DFT results

GGA-PBEsol gives Sc4RuZn (P4/mmm) a volume of 19.6 Å³/atom.